[HSEsol] AgAuBr4 in P-1, no. 2: net magnetic moment μ = 0.00 μB/atom
[r2SCAN+rVV10] La6MgInC2 in P4/mmm, no. 123: theoretical density = 5.69 g/cm³, cohesive energy of the solid = 4.81 eV/atom, total density of states (TDOS) at EF = 0.94 per eV per atom
[r2SCAN+U] lithium manganese phosphate in I-4, no. 82: net magnetic moment μ = 0.00 μB/atom
[r²SCAN] LiCu3UO8 in P3m1: enthalpy of formation = -1.54 eV/atom